DFT results

Li2BrCl in No. 123
functional: DFT-PBE
density: 2.818 g/cm³
mean distance to the nearest neighbour: 2.664 Å
mean distance from Cl to its 6 nearest neighbours: 2.670 Å
mean distance from Br to its 6 nearest neighbours: 2.670 Å

Mg3CdHg5Zn3S12 in P31m
functional: DFT-PBEsol
density: 5.310 g/cm³
mean distance to the nearest neighbour: 2.427 Å
lattice constant a: 6.955 Å
lattice constant c: 13.21 Å
mean distance from Cd to its 4 nearest neighbours: 2.502 Å
mean distance from Hg to its 4 nearest neighbours: 2.525 Å

RuPd2NiSi8 in Cm
functional: DFT-PBEsol
density: 5.597 g/cm³
mean distance to the nearest neighbour: 2.385 Å
lattice constant a: 13.14 Å
lattice constant b: 3.916 Å
lattice constant c: 6.969 Å
β of the conventional cell: 98.76 °

Lu2Y2N3F3 in No. 6
functional: DFT-PBE
density: 7.130 g/cm³
mean distance to the nearest neighbour: 2.229 Å
lattice constant a: 5.912 Å
lattice constant b: 3.588 Å
lattice constant c: 6.884 Å
β of the conventional cell: 91.79 °

TaMo2SnSe6S2 in No. 187
functional: PBE+D3(BJ)
density: 6.929 g/cm³
mean distance to the nearest neighbour: 2.574 Å
lattice constant a: 3.334 Å
lattice constant c: 25.63 Å
mean distance from S to its 3 nearest neighbours: 2.433 Å
mean distance from Se to its 3 nearest neighbours: 2.634 Å

Na6I5Cl in No. 12
functional: DFT-PBEsol
density: 3.623 g/cm³
mean distance to the nearest neighbour: 3.024 Å
lattice constant a: 7.692 Å
lattice constant b: 13.31 Å
lattice constant c: 7.675 Å
β of the conventional cell: 109.5 °

Ti12BCSi4 in P-62m
functional: DFT-PBE
density: 4.526 g/cm³
mean distance to the nearest neighbour: 2.480 Å
lattice constant a: 6.760 Å
lattice constant c: 6.578 Å
mean distance from B to its 6 nearest neighbours: 2.322 Å
mean distance from C to its 6 nearest neighbours: 2.273 Å

Ba3SrAg8As8 in No. 139
functional: DFT-PBE
density: 6.855 g/cm³
mean distance to the nearest neighbour: 2.822 Å
lattice constant a: 6.370 Å
lattice constant c: 23.43 Å
mean distance from Ba to its 16 nearest neighbours: 3.599 Å
mean distance from Sr to its 16 nearest neighbours: 3.526 Å

Co3Al2Fe in No. 164
functional: DFT-PBE
density: 6.866 g/cm³
mean distance to the nearest neighbour: 2.449 Å
lattice constant a: 4.022 Å
lattice constant c: 4.948 Å
mean distance from Al to its 8 nearest neighbours: 2.469 Å
mean distance from Fe to its 8 nearest neighbours: 2.462 Å

D03 Ta3W in No. 225
functional: DFT-PBEsol
density: 17.66 g/cm³
mean distance to the nearest neighbour: 2.810 Å
lattice constant a: 6.490 Å
mean distance from W to its 8 nearest neighbours: 2.810 Å
mean distance from Ta to its 8 nearest neighbours: 2.810 Å

AlInGa2Sb3As in No. 6
functional: DFT-PBEsol
density: 5.232 g/cm³
mean distance to the nearest neighbour: 2.594 Å
lattice constant a: 7.102 Å
lattice constant b: 4.314 Å
lattice constant c: 7.473 Å
β of the conventional cell: 90.02 °

TaNbO5 in No. 8
functional: DFT-PBE
density: 4.580 g/cm³
mean distance to the nearest neighbour: 1.874 Å
lattice constant b: 6.742 Å
β of the conventional cell: 130.8 °
mean distance from Ta to its 5 nearest neighbours: 1.944 Å
mean distance from Nb to its 5 nearest neighbours: 1.940 Å